1. HfTaB2 (110) surface [P4/mmm, no. 123], 7.0 Å film: GGA-PBEsol (remark: doubtful) density of states within about 0.2 eV of the Fermi level 0.681 states/eV per atom
2. GeBi2Te4 [R-3m], sheet, 1 layer: MACE-MPA-0 (machine-learned potential) (remark: doubtful: it includes the strain energy of another functional's geometry) energy of formation -0.21 eV/atom
3. GeBi4Te7 [P-3m1, no. 164], neutral tellurium antisite on the bismuth site (site 1 of 2), 36-atom cell: rVV10 mean outward shift of the defect site's first shell of neighbours -0.023 Å, largest shift of a host atom 0.071 Å
4. AlB2-type TaB2 [P6/mmm], W substituting for Ta, 1 in 8: DFT-LDA (remark: doubtful: it includes the strain energy of another functional's geometry) substitution energy 1.79 eV
5. TiTaC2 [R-3m, no. 166]: GGA-PBE density of states within about 0.2 eV of the Fermi level 0.290 states/eV per atom, mean Fermi velocity 6.919 10⁵ m/s
6. CaCu5-type YNi5: GGA-PBEsol lattice constant a 4.810 Å, lattice constant c 3.901 Å, density 8.123 g/cm³, mean distance to the nearest neighbour 2.458 Å, mean distance from Ni to its 6 nearest neighbours 2.396 Å; vs experiment: a = 4.879 Å (CaCu5 type, powder, 293 K, X-ray diffraction), density = 7.76 g/cm³ (CaCu5 type, X-ray density from lattice constants)
7. ZnGaAlO4 [Imma, no. 74], lithium atom occupying a zinc lattice site, 1 in 4: HSE06 hybrid DFT computed widest gap near the Fermi level 4.743 eV, computed gap between filled and empty levels 0.000 eV, net spin moment of the cell 1 μB, largest spin moment on one atom 0.194 μB
8. MnCoP (010) surface [Pnma, no. 62], 6.8 Å film: PW91 density of states within about 0.2 eV of the Fermi level 0.684 states/eV per atom, spin polarisation near the Fermi level -17.45 %, largest spin moment on one atom 3.076 μB
9. TiPdSi2 (010) surface [Pmc21, no. 26], 4.8 Å film: GGA-PBEsol electron affinity 4.57 eV
10. MoSeTe [P-6m2, no. 187], aluminum atom occupying a molybdenum lattice site (next to 6 Se), 1 in 8: rev-vdW-DF2 lattice constant a 3.474 Å, lattice constant c 13.13 Å, mean distance from the doped site to its 6 nearest neighbours 2.586 Å, change in volume per atom 0.233 %
11. PtCu3 [Pm-3m], (111) surface, 8.6 Å film: MEAM (force field) surface energy 1.37 J/m2
12. TiN [P63/mmc], (10-10) surface, 10.1 Å film: GGA-PBEsol surface energy 2.50 J/m2
13. Pd2GeSi (100) surface [Pmn21, no. 31], 5.2 Å film: GGA-PBE (remark: doubtful: it includes the strain energy of another functional's geometry) surface energy 1.27 J/m2
14. SnGe3Si8 [Cm, no. 8]: PET-OMat-S (machine-learned potential) shear modulus (Hill average) 49.46 GPa, Young's modulus (Hill average) 121.2 GPa, Poisson's ratio (Hill average) 0.226, Vickers hardness (empirical estimate) 7.469 GPa, longitudinal speed of sound in a polycrystal 6.328 km/s, transverse speed of sound in a polycrystal 3.767 km/s
15. LTO La2CuO4, neutral oxygen-site vacancy (5-fold site), 28-atom cell: r2SCAN meta-GGA density of states within about 0.4 eV of the Fermi level 0.103 states/eV per atom
16. Al2AsN [Cm, no. 8]: DFT-LDA (remark: doubtful: it includes the strain energy of another functional's geometry) energy of formation -0.75 eV/atom
17. zinc-blende GaSb [F-43m], (110) surface, 4.3 Å film: HSE06@PBE ionization energy 5.09 eV; vs experiment: ionisation energy = 4.76 eV (single crystal, (110) face, photoelectric threshold)
18. Na2Nb4O11 [C2/m], Cu substituting for Na, 1 in 4: MACE-MPA-0 (machine-learned potential) substitution energy 3.28 eV
19. modified-fluorite RuO2 (110) surface, 6.8 Å film: GGA-PBE (remark: doubtful: it includes the strain energy of another functional's geometry) surface energy 1.56 J/m2
20. Mo2CuNiAl8 [P4/mmm, no. 123]: AM05 density of states within about 0.4 eV of the Fermi level 0.196 states/eV per atom
21. TaMoS4 [P-6m2, no. 187], yttrium atom occupying a tantalum lattice site, 1 in 4: PBE+D3(BJ) substitution energy 0.69 eV
22. rock-salt BaO (110) surface, 11.7 Å film: GGA-PBE (remark: doubtful: it includes the strain energy of another functional's geometry) surface energy 0.64 J/m2
23. PtCu2 [P-3m1], (11-20) surface, 4.0 Å film: GGA-PBE work function 4.83 eV
24. CdZn3Se2Te2 [Cmm2, no. 35]: Stillinger-Weber (force field) bulk modulus 64 GPa